Simulation summary

CO<sub>2</sub> on an aminated monoclinic HfO<sub>2</sub>(001) slab with 3.8 bridging NH<sub>2</sub> and 3.8 bridging OH per nm², molecular adsorption, coverage 0.95 nm⁻² by ωB97M-V//r²SCAN+rVV10 (remark: not checked against measurements; the surface is metastable, as it has a lower form; at best metastable, as a reacted form is lower in r2SCAN+rVV10) → adsorption energy, defined as E(adsorbate/surface) − E(surface) − E(free adsorbate) -0.51 eV
non-crystalline InGaZnO<sub>4</sub>, reaction Ga-O + HCl → Ga-Cl + H-O of one molecule with one Ga-O bond, mean of representative bonds, n = 3 by r²SCAN+rVV10 (remark: this method missed its lab check on reaction energies; a learned potential made the glass; the search is unsure in glasses with a metal; many such bonds gave no path; at some sites the attacked bond doesn't fully break; at some sites it includes a lasting rearrangement of the glass) → reaction energy relative to the gas-phase molecule and the pristine glass (negative = exothermic) 1.14 eV
IrAl (Pm-3m), substitutional Cd on the Al site (Cd<sub>Al</sub>) by r²SCAN (remark: not checked against measurements; the ideal crystal is unstable in this method) → solution energy of Cd relative to bulk Cd and bulk Al 2.50 eV
N-for-Si substitution near the SiO<sub>2</sub>/Si(001) interface, depth 1.5 Å in Si (interface 2), 2 O + 2 Si coordination by HISS (remark: one site in one model; one charge is only metastable; a nearby site is lower; a lower state of another sort isn't counted; the same calculation in HSE06 missed its lab check) → thermodynamic charge-state transition energy (-2/-3) from the top of the silicon valence band 1.82 eV
zinc sulphide (ZnS) (P6<sub>3</sub>mc), B4 structure, tensile axis ∥ [0001], uniaxial stress state by r²SCAN → transverse strain perpendicular to the loading direction and to [2-1-10] at 13.3% tensile strain -1.9 %, transverse strain perpendicular to the loading direction and to [2-1-10] at 15% tensile strain -1.7 %
gallium and yttrium co-doped AlN, rocksalt phase, at 8.33% and 8.33% of the cation sites, respectively, fully relaxed, single Al<sub>40</sub>Ga<sub>4</sub>Y<sub>4</sub>N<sub>48</sub> SQS by r²SCAN (remark: the same calculation in r2SCAN+rVV10 missed its lab check) → energy referenced to the wurtzite polymorph 422.3 meV per formula unit
clean Y<sub>2</sub>O<sub>3</sub>(111), bixbyite (D5_3) structure, reaction Y* + CH3OH(g) → Y(OCH3)* + H* (on O) at a top Y atom (originally bonded to 5 O), simulation cell with a 1.94 nm² cross-section parallel to the surface by RPBE//r²SCAN+rVV10 (remark: not checked against measurements; a state may be metastable) → ligand-uptake reaction energy -1.56 eV
single Ir adatom on fcc Co(111) by r²SCAN+rVV10 (remark: this method missed its lab check on barriers) → adatom migration barrier for hopping in the most favourable direction 0.030 eV